{"formula": "tetragonal SrTiO3", "sg": "I4/mcm", "case": "Nb on Ti's site", "xc": "DFT-HSE06", "remark": "further charges may be stable; By its imaginary polar vibration the perfect crystal would distort at 0 K, and these numbers are for the undistorted form", "transition level above valence band (+1/0) [eV]": 3.39, "transition level below conduction band (+1/0) [eV]": 0.00}
{"formula": "Cu2S4SiZn", "sg": "Pmn2_1", "case": "Cu diffusing interstitially, ion charge: 1, path: the easiest", "xc": "r²SCAN on a learned potential's paths", "migration barrier [eV]": 0.14}
{"formula": "Ba2LiN", "sg": "P4_2/nmc", "case": "(001) surface plane, top layer BaN, then Ba", "xc": "r²SCAN+rVV10", "surface energy [J/m2]": 0.34}
{"formula": "Ca2Ga4GeZn3", "sg": "P-4m2", "case": "(112) surface plane, top layer ZnGa, then Ca2ZnGa2Ge", "xc": "DFT-r2SCAN", "tensile surface stress averaged over directions [N/m]": 1.6}
{"formula": "C12H16CaK2N12O16", "sg": "C2/m", "case": "N vacancy, site 4g at 0 0.15 0", "xc": "r²SCAN+rVV10 with HSE06 band edges", "remark": "further charges may be stable", "unpaired electrons (charge +1)": 0.00, "unpaired electrons (charge 0)": 1, "unpaired electrons (charge -1)": 0.00}
{"formula": "FeGeMn", "sg": "P-3m1", "case": "(10-10) surface plane, top layer a half layer of Mn, then FeGe", "xc": "DFT-r2SCAN", "work function [eV]": 4.31}
{"formula": "Cs3O8P2Y", "sg": "P2_1", "case": "Cl incorporated on the O sublattice, 2a site at x = 0.43, y = 0.32, z = 0.99, growth conditions giving the lowest defect formation energy", "xc": "r²SCAN with HSE06 band edges", "formation energy with Fermi level in mid gap [eV]": 1.78}
{"formula": "Ca3O6W", "sg": "P2_1/c", "case": "(001) surface plane, top layer O, then Ca, from the bulk band edges", "xc": "DFT-r2SCAN", "ionization energy [eV]": 5.33}
{"formula": "β-Ga2O3", "sg": "C2/m", "case": "Fe on Ga's site next to S on O's site", "xc": "DFT-HSE06", "remark": "Fe_Ga–S_O(+5) may not be converged; the host may rearrange around Fe_Ga–S_O(+5)", "net spin moment (charge +5) [μB]": 4}
{"formula": "C2H8Cl2CuN4", "sg": "C2/c", "case": "(001) surface plane, top layer NCl, then Cu", "xc": "r²SCAN+rVV10", "filled surface states above valence top [eV]": 0.28, "empty surface states below conduction bottom [eV]": 0.12, "tensile surface stress averaged over directions [N/m]": 0.1}
{"formula": "B4Ba7S13", "sg": "C2/c", "case": "(010) surface plane, top layer S, then 2 S, from the bulk band edges", "xc": "r²SCAN+rVV10", "ionization energy [eV]": 5.02}
{"formula": "X1-Lu2O5Si", "case": "Si interstitial", "xc": "r²SCAN with HSE06 band edges", "zero phonon line (hole capture at charge +1) [eV]": 4.19, "relaxation energy (hole capture at charge +1) [eV]": 1.05, "mean phonon energy (hole capture at charge +1) [meV]": 83, "classical barrier to nonradiative capture (hole capture at charge +1) [eV]": 2.33, "emission peak if radiative (hole capture at charge +1) [eV]": 3.13, "emission width at 300 K (hole capture at charge +1) [eV]": 0.73}